Computed values

| Formula | System | Functional | Remark | Mean energy of the lowest minority-spin Ta d level in the conduction band (above the valence band edge) [eV] | Bottom of the lowest minority-spin Ta d level in the conduction band (above the valence band edge) [eV] | Top of the lowest minority-spin Ta d level in the conduction band (above the valence band edge) [eV] | Filling of the lowest minority-spin Ta d level in the conduction band [%] | Share on Ta of the lowest minority-spin Ta d level in the conduction band [%] |
|---|---|---|---|---|---|---|---|---|
| α-Ga2O3 (R-3c) with a 6.25% Ta fraction on the Ga sublattice (2.6×10²¹ cm⁻³) | periodically doped with neutral impurities, r2SCAN cell parameters from before doping, excluding SOC | LAK on r2SCAN geometries | not checked against measurements; dopant states pin the Fermi level, so the carrier count is an estimate | 6.44 | 6.30 | 6.54 | 0.0 | 69 |